DFT results

At the optB88-vdW//rev-vdW-DF2 level, cyclo[CCHCHCHCHCH]* + O* → cyclo[CCCHCHCHCH]* + OH* on Rh(211) (remark: not checked against measurements) shows a reaction energy at infinite separation of the adsorbed species of 0.02 eV.
At the HSE06 on r2SCAN geometries level, an O atom (bonded to 2 In and 1 Zn at 1.91 to 2.13 Å) in amorphous InGaZnO4 of low density (5.24 g/cm³) (defect-free, quenched sample 8) (remark: such values missed their lab check; a learned potential made the glass) shows an electric quadrupole coupling constant C_Q of the O-17 nucleus of 2.75 MHz.
According to G0W0 from r2SCAN + r2SCAN relaxation energies, magnesium on the tantalum site (Mg_{Ta}) in ferroelectric LiTaO3 (remark: the host's gap is unsure; the carriers probably lie mostly on the host's atoms; not converged with the cell's size; not checked against measurements) has a (+1/0) charge transition level above the VBM of 1.68 eV.
At the DD-r2SCAN level, an oxygen vacancy (V_{O}) in m-ZrO2 (energetically preferred configuration in each charge state) (remark: the supercell may bias an open shell's anisotropy; not checked against measurements) shows a linear strain dependence of the formation energy under in-plane biaxial tension on (001), defect charge +1, Fermi level pinned at the valence band edge of 46 meV/% and a first derivative of the defect formation energy with respect to tensile strain, [100] uniaxial stress, q = +1, Fermi level pinned at the top of the valence band of 35 meV/%.